r²SCAN gives Ru substituting for Si at the (101) twin boundary in MnP-type NiSi (0.99 solute atoms per nm²) (remark: not checked against measurements; a lower structure may exist) a lowest segregation energy relative to the same kind of site in bulk NiSi (negative if bound) of -1.33 eV.